Computed values

crystal  space group  method  remark  result
Cu2Al2STe3  C2  PBEsol  -  hole mass (harmonic mean over directions) 0.287 m_e; shear modulus (Hill average) 27.35 GPa; Young's modulus (Hill average) 71.84 GPa; Poisson's ratio (Hill average) 0.313; longitudinal speed of sound in a polycrystal 4.455 km/s; transverse speed of sound in a polycrystal 2.322 km/s
Na2CdSnTe4  I-4  r2SCAN+D3(BJ)-ATM  -  hole mass (harmonic mean over directions) 0.464 m_e
NaCaAsO4  I-4  PBEsol+U  doubtful  hole mass (harmonic mean over directions) 9.021 m_e
SnZnO2  P63mc  r2SCAN+rVV10  -  hole mass (harmonic mean over directions) 0.805 m_e
CsNaNb2O6  Pm  PBEsol  doubtful: it relaxed to a cell whose proportions differ from the given one's by over 8%  hole mass (harmonic mean over directions) 1.615 m_e; shear modulus (Hill average) 27.24 GPa; Young's modulus (Hill average) 71.12 GPa; Poisson's ratio (Hill average) 0.305; longitudinal speed of sound in a polycrystal 4.509 km/s
GaAl3P3Sb  R3m  r2SCAN  -  hole mass (harmonic mean over directions) 0.276 m_e
Ag2ZrCl6  R-3  PBEsol  -  hole mass (harmonic mean over directions) 2.053 m_e
ScAl5N6  P31m  PBEsol  doubtful  hole mass (harmonic mean over directions) 1.138 m_e
ScGa2AlN4  P3m1  SCAN  -  hole mass (harmonic mean over directions) 0.610 m_e
Rb2MgCdF6  Fm-3m  HLE17  doubtful  hole mass (harmonic mean over directions) 3.961 m_e
RbBrCl2  P63/mmc  LDA  -  hole mass (harmonic mean over directions) 1.910 m_e; elastic constant C11 14.56 GPa; elastic constant C12 11.40 GPa; elastic constant C13 11.38 GPa; elastic constant C33 19.35 GPa
Al4BN5  R3m  TM  -  hole mass (harmonic mean over directions) 0.738 m_e